the gas-phase abstraction WO2Cl2 + SiH3 → WO2Cl + SiH3Cl by transition-state theory with Eckart tunneling on PBE0-D3(BJ)//ωB97X-D3(BJ) (remark: not checked against measurements; overstated, as the saddle lies below the reactants; strong spin-orbit coupling is left out) → log10 of the rate constant in cm³ molecule⁻¹ s⁻¹ (100 °C, high-pressure limit) -11.6, log10 of the rate constant in cm³ molecule⁻¹ s⁻¹ (200 °C, high-pressure limit) -12.0, log10 of the rate constant in cm³ molecule⁻¹ s⁻¹ (300 °C, high-pressure limit) -12.2, log10 of the rate constant in cm³ molecule⁻¹ s⁻¹ (400 °C, high-pressure limit) -12.4
α-cristobalite SiO2(101) with 4.9 Si-CH3 per nm² and adsorbed NH2, molecularly adsorbed at 0.61 per nm² by RPBE-D3//r2SCAN+rVV10 (remark: not checked against measurements) → adsorption energy (negative if bound) -0.28 eV
amorphous silicon oxyfluoride (SiOF) whose F atomic fraction is 7% (represented by Si36F8O68), one Cl2 molecule by rev-vdW-DF2 on r2SCAN+rVV10 geometries (remark: not checked against measurements; the glass is a bond-switching model) → barrier to permeation (highest point of the easiest path through the glass, relative to the free gas, median over 5 cells) 1.06 eV, barrier to diffusion (highest point of the easiest path through the glass, relative to the lowest site, median over 5 cells) 1.48 eV
the gas-phase reaction HfCl3(OEt) → HfHCl3 + MeCHO by transition-state theory on r2SCAN-D4//PBE0-D3(BJ) (remark: not checked against measurements; the saddle lies below the separated products) → log10 of the high-pressure rate constant in s⁻¹ (200 °C) -11.5, log10 of the high-pressure rate constant in s⁻¹ (300 °C) -6.4, log10 of the high-pressure rate constant in s⁻¹ (400 °C) -3.4
Ga-substituted polar orthorhombic ZrO2 with Ga on 6.25% of cation sites and 1.56% of the O sites vacant to compensate it, (001) film, equibiaxial strain -3%, one SQS realization, cell contents Zr30Ga2O63 by r2SCAN+rVV10 → effective coordination number of Ga 5.3, mean bond length of Ga 1.962 Å, effective coordination number of Zr 6.7, mean bond length of Zr 2.120 Å, effective coordination number of O 3.4, mean bond length of O 2.108 Å
reaction in which the OH⁻ anion, accompanied by the N(CH3)4⁺ cation, splits the Si–C bond of Si(OSiH3)3–CH3 (a cluster model of a low-permittivity organosilicate) in water, reactants plus 3 explicit H2O, preformed etchant complex conc. 1 M, associative mechanism by LC-ωPBE-D3(BJ)/SMD//B3LYP-D4 (remark: this method missed its lab check) → Gibbs energy of the reactant complex relative to the separated reactants (25 °C) 33.7 kJ/mol, Gibbs energy of the first transition state relative to the separated reactants (Si-O forms, 25 °C) 58.5 kJ/mol, Gibbs energy of the intermediate relative to the separated reactants (adduct, 25 °C) 20.2 kJ/mol, Gibbs energy of the second transition state relative to the separated reactants (Si-C breaks and H transfer, 25 °C) 138.2 kJ/mol, Gibbs energy of the product complex relative to the separated reactants (25 °C) -106.0 kJ/mol
Si (silicon), Cd in an interstitial position, charge +1, spin 1/2, about Td symmetry, nucleus: Si with 4 Si at 2.35 Å, 9.73 Å from the atom with the most spin, mean of 12 alike by DD-PBE0 on HSE06 geometries (remark: this charge is never the stable one; probably depends on the cell's size; the isotropic part lacks core polarization) → isotropic ²⁹Si hyperfine coupling a -3.60 MHz, axial ²⁹Si hyperfine coupling b (A∥ = a + 2b) -0.29 MHz
amorphous Si28B6P4O75 (BPSG, 3 B : 2 P : 14 Si), reaction P-O + HF → P-F + H-O of one molecule with one P-O bond, at a representative 1.56 Å P–O bond, attacked P coordinated by 4 O, leaving O by 1 P and 1 Si, P–O–Si angle 134° by transition-state theory on r2SCAN+rVV10 (remark: not checked against measurements; the glass is a bond-switching model; may be several orders of magnitude too high; the highest of 2 saddles; the H passes by way of another atom; a higher saddle may lie on the way; no tunnelling or back reaction) → log10 of the rate constant in s⁻¹ (once the molecule is beside the bond, 25 °C) -10.3, log10 of the rate per bond in s⁻¹ (in equilibrium with the gas at 1 bar, 25 °C) -10.3
[Ta(C3H7NO2)(OH)5] dissolved in water, octahedral, singlet, ligand bound by 1 carboxyl O, protonated at amine N; ligand, in any protonation state: β-alaninate by B3LYP-D4/C-PCM with no outer waters → O-H bond length of the most positive H 0.969 Å, zero-point energy 462.7 kJ/mol, coordination number of Ta 6
Zn-site-doped ZnO (P63mc, [Y]/([Y]+[Zn]) = 2.78%, N_Y = 1.2×10²¹ cm⁻³), neutral dopants in a periodic supercell, undoped r2SCAN lattice parameters, without SOC by TASK on r2SCAN geometries (remark: not checked against measurements) → Fermi level above the conduction band edge 1.124 eV
MnP-type nickel monosilicide, vacancy-assisted diffusion of substitutional Pd on Ni sites, path: the lowest for long-range travel by r2SCAN meta-GGA (remark: not checked against measurements) → migration barrier 2.59 eV
initially clean Al(110) after adsorption of 17.8 F atoms per nm², removal of one surface atom as Al(g), periodic surface cell, 0.90 nm² in area by r2SCAN+rVV10 (remark: not checked against measurements; a rebuilt layer, which a real surface needn't reach; an upper bound) → removal energy (at the easiest site found, with any ligands taken from the surface) 4.24 eV
interstitial metal atom, Sn, in a-SiN:H with hydrogen concentration of 20 at.%, cell average, taking the minimum-energy configuration from each cell by HSE06 on r2SCAN geometries (remark: not checked against measurements; the glass is a bond-switching model; the guest binds to a flaw of the glass in some cells) → transition level above valence band (+4/+2) 0.27 eV, transition level above valence band (+2/0) 2.17 eV
clean (0001) surface of β-Si3N4, surface N atom (bonded to 2 Si, and to C of the adsorbate; 0.3 Å below the adsorbate-free surface's top heavy atom; one of 2 alike) beside reacted acetylacetone (enol) (split into C5H7O2 (on N and Si) and H (on N)), adsorbed at a surface density of 0.67 × 10¹⁴ per cm² by r2SCAN ΔSCF on r2SCAN+rVV10 geometries (remark: its lab check passed, but had no case like this; the surface is metastable, as it has a lower form; other products may be lower) → core-level N 1s binding energy (from the vacuum level of the adsorbate-free surface, calibrated to one measured line) 402.90 eV, core-level N 1s binding-energy shift (relative to the substrate's own line) 0.26 eV, initial-state part of the N 1s shift (relative to the substrate's own line) 0.02 eV, final-state (screening) part of the N 1s shift (relative to the substrate's own line) 0.24 eV
zinc-blende GeSi (space group F-43m), H on Ge's site by r2SCAN with HSE06 band edges (remark: such peaks were too low in GaN) → emission peak if radiative (electron capture at charge 0) 0.37 eV
bond scission of adsorbed CH2CO that gives CHCO* and H* on cobalt (0001) by RPBE//rev-vdW-DF2 → activation barrier from the adsorbed reactant 0.38 eV, energy of the transition state relative to the gas-phase reactant 0.01 eV
MgO (magnesium oxide), Li-vacancy pair (Li_Mg–V_O), lowest-energy structure taken separately for each charge by DD-r2SCAN (remark: not checked against measurements) → relaxation volume (charge +1, Fermi level at the valence band top) 2.6 Å³, relaxation volume (charge +1, Fermi level at the conduction band bottom) 13.0 Å³, slope of the formation energy with tensile biaxial strain in the (001) plane (charge +1, Fermi level at the valence band top, minimum over orientations) -67 meV/%, slope of the formation energy with tensile biaxial strain in the (001) plane (charge +1, Fermi level at the valence band top, maximum over orientations) -28 meV/%, slope of the formation energy with tensile strain under uniaxial stress along [110] (charge +1, Fermi level at the valence band top, minimum over orientations) -31 meV/%, slope of the formation energy with tensile strain under uniaxial stress along [110] (charge +1, Fermi level at the valence band top, maximum over orientations) -13 meV/%
low-density amorphous InGaZnO4 (5.53 g/cm³), O atom (of a hydroxyl; neighbours Ga at 1.90 Å (which has 4 O), Ga at 2.06 Å (5 O); H at 1.002 Å; 1.0 Å from the defect) at an O vacancy holding two H (charge +2; as one H on metal and a hydroxyl; the missing O was bonded to 1 Ga and 2 Zn; nearest metals Ga at 2.1 Å, Zn at 2.2 Å, Zn at 2.5 Å, Zn at 3.3 Å and Ga at 3.9 Å) by HSE06 on r2SCAN geometries (remark: such values missed their lab check; a learned potential made the glass; the sign means little, as η is near 1) → quadrupole coupling C_Q of ¹⁷O 5.01 MHz, field-gradient asymmetry η 0.78
low-k OSG Si-O scission by HF with H3PO4 (aqueous, cluster model Si(OSiH3)2(CH3)-OSiH3), reactants plus 3 explicit H2O, preformed etchant complex conc. 1 M, associative mechanism by ωB97M-V/SMD//B3LYP-D4 (remark: this method missed its lab check; in ωB97M-V/SMD it lies below a neighboring minimum, so is no barrier from that side) → Gibbs energy of the second transition state relative to the separated reactants (2 H transfers, 25 °C) 65.4 kJ/mol
Sc4C3 (space group I-43d) by optB88-vdW//rev-vdW-DF2 (remark: not checked against measurements) → harmonic enthalpy of formation at 298 K -0.670 eV/atom
F-43m phase of SiGe with Sb-for-Si substitution at 6.25% of the Si positions (doping level 1.5×10²¹ cm⁻³), periodically doped ordered alloy, neutral impurities, r2SCAN cell parameters from before doping, excluding SOC by TASK on r2SCAN geometries (remark: the same calculation in HSE06 missed its lab check; the sampled k-points may miss some valleys) → optical effective mass (undoped host with as many electrons in jellium) 0.380 m_e, unscreened plasma energy (undoped host with as many electrons in jellium) 2.31 eV
solid YF3 (space group Pnma), etch reaction YF3(s) + 3 C2H6(g) → Y(C2H5)3(g) + 3 HF(g) by ωB97M-V//r2SCAN+rVV10 (remark: only r2SCAN+rVV10 has a lab check's verdict) → overall reaction energy per atom removed 13.01 eV
a-In-Ga-O (cation ratio In:Ga = 1:5), O atom (neighbours Ga at 1.82 Å (which has 3 O), In at 2.11 Å (5 O), Ga at 2.21 Å (5 O); 2.68 Å from the defect) at an O vacancy (charge +1; the missing O was bonded to 4 Ga; nearest metals Ga at 1.9 Å, Ga at 2.1 Å, Ga at 2.4 Å, Ga at 2.4 Å and Ga at 3.2 Å) by r2SCAN meta-GGA (remark: not checked against measurements; a learned potential made the glass; this form is never the stable one in HSE06) → isotropic ¹⁷O hyperfine coupling -67.6 MHz, principal ¹⁷O hyperfine value (smallest in size) -53.0 MHz, principal ¹⁷O hyperfine value (middle in size) -53.7 MHz, principal ¹⁷O hyperfine value (largest in size) -96.1 MHz
the gas-phase reaction Hacac → CH3C(OH)CHCO + CH3, Hacac: acetylacetone (enol) by ωB97M-V//PBE0-D3(BJ) → reaction enthalpy at 298 K 375.4 kJ/mol
*CH2NH → *CHNH + *H on t-WSi2(112) (tetragonal phase, Si-terminated) by r2SCAN+rVV10//rev-vdW-DF2 (remark: the same calculation in rev-vdW-DF2 missed its lab check) → activation barrier from the adsorbed reactant 1.27 eV, energy of the transition state relative to the gas-phase reactant -0.81 eV
interstitial hydrogen in amorphous indium gallium zinc oxide (In:Ga:Zn = 1:3:6), Δμ = 0 relative to ½H2, E_F = CBM, sample 2 with 154 atoms by DD-PBE0 (remark: a learned potential made the glass; not checked against measurements) → formation energy at the most stable site (charge +1) -0.43 eV, formation energy at the most stable site (charge -1, counting only the hydride at -1) -0.07 eV, formation energy at the most stable site (charge -1, as a hydroxyl beside two trapped electrons) -0.52 eV
Si dangling-bond center with three Si-O back bonds near the interface of nitrided SiO2 on (001)-oriented Si, 5.9 angstroms inside the SiO2 (amorphous) from interface 1 by HSE06 hybrid DFT (remark: one site in one model; one charge is only metastable; this method missed its lab check) → transition level above valence band of Si (0/-1) 1.85 eV
gas-phase reaction PCl2(NiPr2) → PCl2 + NiPr2 by PBE0-D3(BJ) (remark: not checked against measurements) → bond dissociation enthalpy at 298 K 287.3 kJ/mol, reaction entropy at 298 K and 1 bar 202 J/(mol K)
monoclinic ZrO2 (space group P21/c), Ti on Zr's site, charge +2, spin 1, about C1 symmetry, nucleus: O with 3 Zr at 2.04 to 2.16 Å, 2.78 Å from the atom with the most spin by HSE06 hybrid DFT (remark: a lower, rearranged state exists) → net p spin on the atom (in its PAW sphere) 0.026 electrons
rock salt Ga0.75Sc0.25N with Gd on 4.17% of the cation sites, stress-free, one quasi-random Ga34Sc12Gd2N48 cell by HSE06 on r2SCAN+rVV10 geometries (remark: the same calculation in r2SCAN+rVV10 missed its lab check) → energy relative to the wurtzite phase 522.9 meV per formula unit
Al0.75Sc0.25N (wurtzite), In content 2.08% of cation sites, fully relaxed Al35Sc12InN48 supercell, one special quasi-random structure by HSE06 hybrid DFT (remark: this method missed its lab check) → computed band gap (counting any defect levels) 4.86 eV
N on O's site with added H near the interface of amorphous Al2O3 on amorphous InGaZn4O7, 6.4 Å into the amorphous InGaZn4O7 from interface 1 by r2SCAN meta-GGA (remark: one site in one model; a metastable level in HSE06; the glass itself may hold the carrier; includes a wider rearrangement of the stack; the same calculation in HSE06 missed its lab check) → transition level above valence band of amorphous InGaZn4O7 (+2/+1) 0.71 eV